{"compound": "silicon carbide", "space_group": "P6₃mc", "system": "triple Shockley stacking fault (3SSF) (9,3) on (0001), 6H polytype, Zhdanov symbol read towards the Si-terminated face, fault-fault separation of 60 Å", "method": "DFT (r2SCAN)", "remark": "not checked against measurements", "computed bandgap narrowing [eV]": 0.592, "ΔE_VBM (E_VBM minus that of the perfect crystal) [eV]": 0.044, "conduction-band-edge shift with respect to the defect-free crystal, ΔE_CBM [eV]": -0.548}